DFT results

MnZr<sub>15</sub>O<sub>32</sub> (#1) / HSE06, on the structure from r2SCAN / electronic part of the relative permittivity (ε<sub>el</sub>): 4.97
AlTa11N12 (R32) / DFT-LDA / density: 14.63 g/cc / ΔE vs. competing phases: 128 meV per atom / density of states at the Fermi level: 0.38 per eV per atom
NaAlTi<sub>3</sub>O<sub>8</sub> (#8) / r2SCAN meta-GGA / density: 3.82 g/cc / ΔE vs. competing phases: 3 meV per atom / E<sub>coh</sub>: 6.37 eV per atom
In4Se5S (C2/m) / r2SCAN+rVV10 / net spin moment: 0.00 μB per atom
TaPt3 (P63/mmc) / r2SCAN meta-GGA / theoretical band gap: 0.00 eV
HfZr<sub>4</sub>N<sub>4</sub> (#87), (001) facet / r2SCAN meta-GGA (remark: on (001), nearest to Zr) / r2SCAN H<sub>2</sub>O* dissociation barrier: 0.19 eV / transition-state (TS) energy for H<sub>2</sub>O splitting at the r2SCAN level: -0.542 eV
Ca<sub>4</sub>GeN<sub>4</sub> (#14), v<sub>N</sub>[0] center / r2SCAN meta-GGA / net moment change per monovacancy (ΔM<sub>vac</sub>): 1 Bohr magnetons
Y16Rh15Cd (Fm-3m) / r2SCAN meta-GGA / atomic volume: 20.3 A^3/atom
TiNb<sub>2</sub>Si<sub>6</sub> (#21) / r2SCAN meta-GGA / formation energy from the elements: -0.54 eV per atom
ScMoGe (Pnma) / r2SCAN meta-GGA / atomic volume: 17.5 A^3/atom
ThIr2Si2 (I4/mmm) / r2SCAN meta-GGA / net spin moment: 0.00 μB per atom
CdIn<sub>4</sub>Sb<sub>4</sub>S (#160) / derived from HSE06, and from the study of doping limits (r2SCAN+rVV10, against HSE06's band edges) / Fermi energy range ΔE<sub>F</sub> between the two doping limits: 0.77 eV